First-principles data

When Cl substituting for S (3-fold site) in V3Ag2SbS6 (P31m) (1 in 18) is calculated with r²SCAN+SOC, the density of states within about 0.4 eV of the Fermi energy is 0.515 states/eV per atom.